DFT results

With PBEsol, we obtain for In2Hf2O7 (C2/m) (on the lattice of Ga2Hf2O7) a calculated energy band gap of 1.5 eV.